ordered Cs0.25Rb0.25K0.5Cl (P2/m, No. 10) by GGA-PBEsol -> volume 34 Å³/atom